First-principles data

At the r2SCAN meta-GGA level, MgRh2Se4 in Fd-3m shows a density of 6.05 g/cm³, an energy above competing phases of 32 meV/atom and a cohesive energy of 4.00 eV/atom.